Computed values

DFT (PBE) run on anatase titanium dioxide (I41/amd, no. 141) finished: energy relative to the P3121 structure = -40.86 meV/atom